First-principles data

With DFT-r2SCAN, we obtain for a Ga atom (with a share of the trapped electrons; neighbours O at 1.88, 1.91 and 1.93 Å; nearest metal In at 2.62 Å; 3.0 Å from the defect) at interstitial H (charge -1; as a hydroxyl; nearest metals Ga at 2.6 Å, Ga at 2.7 Å, Zn at 2.8 Å, In at 2.9 Å and In at 3.0 Å) in underdense amorphous InGaZnO4 of density 5.53 g/cm³ (remark: such values missed their lab check; a learned potential made the glass; metals trap two of the electrons, and in HSE06 such forms are almost never as stable as charge +1; includes a lasting rearrangement of the glass) a ⁷¹Ga NMR quadrupolar coupling parameter C_Q of 25.5 MHz and an electric field gradient asymmetry parameter of 0.29.